Simulation summary

| Crystal | Symmetry | System | Theory | Remark | Result |
|---|---|---|---|---|---|
| (100) PSe surface | P21/c, #14 | Se-terminated, with 2 P beneath | r²SCAN+rVV10 | - | outward shift δz of outer Se atoms with respect to mid-slab -0.01 angstrom |
| Sc4Pd3Ga | R-3m, #166 | neutral scandium vacancy (V_Sc), site 6c at 0 0 0.37, Sc-rich | r²SCAN | - | E_form 1.87 eV |
| (100) Cu2CdGeTe2Se2 surface | C2, #5 | terminated by a half layer of Cu, with TeSe beneath | r²SCAN+rVV10 | - | isotropic surface stress f (tensile positive) 0.2 N/m |
| (011) Ba2RhPdIn6 surface | Immm, #71 | Ba-terminated, with In beneath | r²SCAN | - | E_vac − E_F 3.19 eV |
| (110) tetragonal silver mercuric iodide surface | - | terminated by a half layer of AgI2, with I beneath, from the bulk band edges | r²SCAN+rVV10 | - | IP 6.47 eV |
| (100) Na3AlS3 surface | P21/c, #14 | S-terminated, with Na beneath, from the bulk band edges | r²SCAN | - | IP 5.43 eV |
| Ca2ZrTiSi2O10 | P-1, #2 | aluminum incorporated on the zirconium sublattice (Al_Zr) | r²SCAN with HSE06 band edges | - | ZPL (e⁻ capture at q = 0) 3.64 eV; reorganisation energy λ for electron capture by a centre of charge 0 1.65 eV; ⟨ħω⟩ (e⁻ capture, initial q = 0) 69 meV; lower limit of the Huang-Rhys parameter for electron capture at q = 0 23.8; classical barrier for nonradiative electron capture in the 0 charge state 0.60 eV; vertical emission energy for radiative electron capture by the 0 state 1.99 eV |
| CuNbO3 | C2/m, #12 | magnesium incorporated on the copper sublattice (Mg_Cu), site 4i at 0.22 0 0.21 | r²SCAN with HSE06 band edges | further charges may be stable | no. of unpaired e⁻ (charge +1) 0.00; no. of unpaired e⁻ (charge 0) 1 |
| CdZnSe2 | P3m1 | Li on Zn's site, in the growth that favours it most | r²SCAN+rVV10 with HSE06 band edges | - | formation energy (charge 0, Fermi level at VBM) 0.74 eV; formation energy (charge -1, Fermi level at VBM) 0.85 eV |
| YSBr | Pmmn, #59 | - | HSE06 | - | calculated monolayer band gap 4.02 eV |
| (001) GdCo2Si2 surface | I4/mmm, #139 | terminated by a half layer of Gd, with Si beneath | r²SCAN | - | isotropic surface stress f (tensile positive) 1.0 N/m |
| NiCoP2S6 | C2 | - | r²SCAN+rVV10 | - | vertical distance between the top and bottom atoms of a layer 3.07 angstrom; relaxation strain of the exfoliated layer 0.0 %; stacking period per layer in the parent crystal 6.33 angstrom; minimum interlayer atom–atom distance 3.72 angstrom |
| PdBr | R-3m | - | r²SCAN+rVV10 | - | relaxation strain of the exfoliated layer -0.6 %; stacking period per layer in the parent crystal 7.07 angstrom; minimum interlayer atom–atom distance 3.70 angstrom |
| BaNd2Mn2O7 | I4/mmm | neutral O vacancy, site 2b at 0 0 0.5, O-rich | r²SCAN+U | - | E_form 3.75 eV |
| Ag2ZrF6 | P42/mnm | (001) surface, ending in Ag over 2 F, from the bulk band edges | r²SCAN | - | IP 5.80 eV |
| BaMo3O10 | P21/c | neutral O vacancy, site 4e at 0.11 0.15 0.66, O-rich | r²SCAN | - | E_form 3.00 eV |
| wurtzite GaN | P63mc | S on N's site next to interstitial F | r²SCAN | the host may rearrange around S_N–F_i(+2) | (+2/0) CTL above the VBM -0.15 eV |
| (210) rock-salt mercury(II) telluride surface | - | HgTe-terminated, with HgTe beneath | r²SCAN+rVV10 | - | outward shift δz of outer Hg atoms with respect to mid-slab -0.23 angstrom; outward shift δz of outer Te atoms with respect to mid-slab 0.07 angstrom |
| MgZn3Se4 | P-43m, #215 | zinc-on-selenium antisite (Zn_Se) | HSE06 | - | (+2/+1) CTL above the VBM 1.65 eV; (+2/+1) CTL below the CBM 0.99 eV; (+1/0) CTL above the VBM 1.75 eV; (+1/0) CTL below the CBM 0.89 eV; (0/-1) CTL above the VBM 2.48 eV; (0/-1) CTL below the CBM 0.16 eV |
| CaFe2O4-type strontium yttrate | - | yttrium vacancy (V_Y), site 4c at 0.08 0.25 0.39 | r²SCAN with HSE06 band edges | further charges may be stable | no. of unpaired e⁻ (charge +1) 0.00; no. of unpaired e⁻ (charge -2) 1; no. of unpaired e⁻ (charge -3) 0.00 |
| Cu2MgO4 | I41/a, #88 | chromium incorporated on the magnesium sublattice (Cr_Mg) | HSE06 | further charges may be stable | (+2/+1) CTL above the VBM 1.17 eV; (+2/+1) CTL below the CBM 0.94 eV |
| baddeleyite (zirconium(IV) oxide) | - | defect pair of magnesium incorporated on the zirconium sublattice and lanthanum incorporated on the zirconium sublattice (Mg_Zr–La_Zr) | PBE0 | the host may rearrange around La_Zr–Mg_Zr(0) | E_b for La_Zr^{0} + Mg_Zr^{0} → (La_Zr–Mg_Zr)^{0} (positive means attraction) 1.08 eV |
| (001) Cu3FeS4 surface | I-42m, #121 | terminated by a half layer of Cu, with 2 S beneath | r²SCAN | - | γ_surf 0.62 J/m2 |
| (0001) Zr2PS2 surface | R-3m, #166 | S-terminated, with Zr beneath | r²SCAN+rVV10 | - | E_vac − E_F 5.59 eV |
| SrRu0.5Zr0.5O3 | Pnma, #62 | statistically disordered mixed crystal | r²SCAN | - | enthalpy of mixing 4.4 meV per atom; Ω (regular solution model) 0.089 eV per shared site; net spin magnetic moment per atom 0.20 μ_B/atom; mass per unit volume 5.92 g/cm3; excess volume over the linear Vegard interpolation between end members 0.0 % |
| SrCuSbOSe2 | P21/m, #11 | fluorine incorporated on the selenium sublattice (F_Se), site 2e at 0.58 0.25 0.71 | HSE06 | - | (+1/-1) CTL above the VBM 1.05 eV; (+1/-1) CTL below the CBM 0.81 eV; (-1/-2) CTL above the VBM 1.65 eV; (-1/-2) CTL below the CBM 0.22 eV; (-2/-3) CTL above the VBM 1.71 eV; (-2/-3) CTL below the CBM 0.15 eV |
| AlICl6 | P21, #4 | self-localized hole | r²SCAN+rVV10 | - | E_trap 0.22 eV; energy level above the valence band maximum 0.73 eV; energy cost of the lattice distortion 0.51 eV |
| (110) YCu2O4 surface | I41/a, #88 | O-terminated, with Y beneath, from the bulk band edges | r²SCAN | - | IP 5.22 eV |
| Ti6O2N | P-31m | (0001) surface, ending in half a plane of O over 3 Ti | r²SCAN | - | isotropic surface stress f (tensile positive) 0.0 N/m |
| HgZnS2 | Pmn21, #31 | fluorine incorporated on the sulfur sublattice (F_S), site 2a at 0 0.11 0.61 | r²SCAN with HSE06 band edges | - | (+1/-1) CTL above the VBM 1.16 eV; (+1/-1) CTL below the CBM 0.33 eV |
| (10-14) β-sodium azide surface | - | N-terminated, with NaN beneath | r²SCAN | - | γ_surf 0.38 J/m2 |
| Ga3AlN4 | P-43m | (110) surface, ending in Ga2N2 over GaAlN2, from the bulk band edges | r²SCAN | - | IP 6.28 eV |